DFT results

DFT-r2SCAN run on Rb2TeSe4 (C2/m), Nb substituting for Te, 16.7% Nb finished: total spin magnetic moment of the cell = 1.001 Bohr magnetons, highest spin moment of any atom = 0.753 Bohr magnetons